TaPd2 (Immm, #71), r²SCAN geometry, a < b < c setting; r2SCAN meta-GGA; ρλ along the a axis at constant λ: 7.19 ×10⁻¹⁶ Ω m²; (ρ₀λ)_b, constant mean free path: 8.13 ×10⁻¹⁶ Ω m²; c-axis ρ₀λ figure of merit in the constant-mean-free-path approximation: 19.1 ×10⁻¹⁶ Ω m²; resistivity times electron mean free path (same λ for all states, from the directional mean of the conductivity): 9.53 ×10⁻¹⁶ Ω m²
MgCuSn (F-43m); RPBE (remark: not checked against measurements); resistivity–mean free path product, constant-λ approximation: 11.2 ×10⁻¹⁶ Ω m²
Rh2MoO6 (P42/mnm, #136), relaxed using the r2SCAN functional; r²SCAN + spin-orbit coupling (remark: it has a gap, or nearly one, in some functional, so may be no metal); ρλ along the a axis at constant λ: 69.1 ×10⁻¹⁶ Ω m²; c-axis ρ₀λ figure of merit in the constant-mean-free-path approximation: 49.9 ×10⁻¹⁶ Ω m²; resistivity times electron mean free path (same λ for all states, from the directional mean of the conductivity): 61.2 ×10⁻¹⁶ Ω m²
TiP-type HfAs, relaxed using the r2SCAN functional; DFT (PBEsol); ρλ along the a axis at constant λ: 25.1 ×10⁻¹⁶ Ω m²; c-axis ρ₀λ figure of merit in the constant-mean-free-path approximation: 40.7 ×10⁻¹⁶ Ω m²; resistivity times electron mean free path (same λ for all states, from the directional mean of the conductivity): 28.8 ×10⁻¹⁶ Ω m²
Cu2TiAl (Fm-3m), r2SCAN structure; LAK; resistivity–mean free path product, constant-λ approximation: 11.5 ×10⁻¹⁶ Ω m²
La3TlC (Pm-3m, #221), relaxed using the r2SCAN functional; HSE06 hybrid DFT; resistivity–mean free path product, constant-λ approximation: 49.3 ×10⁻¹⁶ Ω m²
Cu2HfIn (Fm-3m, #225), relaxed using the r2SCAN functional; r2SCAN meta-GGA; resistivity–mean free path product, constant-λ approximation: 12.6 ×10⁻¹⁶ Ω m²
CaPt2 (P63/mmc, #194), relaxed using the r2SCAN functional; r2SCAN meta-GGA; ρλ along the a axis at constant λ: 20.0 ×10⁻¹⁶ Ω m²; c-axis ρ₀λ figure of merit in the constant-mean-free-path approximation: 23.8 ×10⁻¹⁶ Ω m²; resistivity times electron mean free path (same λ for all states, from the directional mean of the conductivity): 21.1 ×10⁻¹⁶ Ω m²
YNi2Ge2 (I4/mmm); r²SCAN + spin-orbit coupling (remark: not checked against measurements); ρλ along the a axis at constant λ: 12.4 ×10⁻¹⁶ Ω m²; c-axis ρ₀λ figure of merit in the constant-mean-free-path approximation: 9.49 ×10⁻¹⁶ Ω m²; ρλ averaged over directions at constant λ: 11.2 ×10⁻¹⁶ Ω m²
YNiAl (P-62m), r2SCAN structure; r²SCAN + spin-orbit coupling; ρλ along the a axis at constant λ: 17.9 ×10⁻¹⁶ Ω m²; c-axis ρ₀λ figure of merit in the constant-mean-free-path approximation: 7.73 ×10⁻¹⁶ Ω m²; resistivity times electron mean free path (same λ for all states, from the directional mean of the conductivity): 12.4 ×10⁻¹⁶ Ω m²
ZrBi2 (Pnnm, #58), DFT-r2SCAN optimised structure, c0 < a0 < b0; r2SCAN meta-GGA (remark: without dispersion, so weakly bound layers or chains may lie too far apart); ρλ along the a axis at constant λ: 140 ×10⁻¹⁶ Ω m²; (ρ₀λ)_b, constant mean free path: 60.9 ×10⁻¹⁶ Ω m²; c-axis ρ₀λ figure of merit in the constant-mean-free-path approximation: 77.4 ×10⁻¹⁶ Ω m²; resistivity times electron mean free path (same λ for all states, from the directional mean of the conductivity): 82.3 ×10⁻¹⁶ Ω m²
A15 Nb3Te, relaxed using the r2SCAN functional; HSE06 hybrid DFT; resistivity–mean free path product, constant-λ approximation: 13.2 ×10⁻¹⁶ Ω m²